Crystal & Symmetry & Case & Method & Remark & A_dip(⁹³Nb) in the convention A∥ = A_iso + 2A_dip [MHz] \\
\hline
α-quartz SiO2 & P3221 & Nb on Si's site, charge -1, spin 1, about C2 symmetry, nucleus: Nb with 4 O at 1.97 to 2.02 Å, part of the defect and with the most spin & r²SCAN on HSE06 geometries & transition-metal guests' couplings missed their lab check; the orbital term is left out, and may be large; in a test radical the isotropic part was over 25% off the all-electron value & 23.7 \\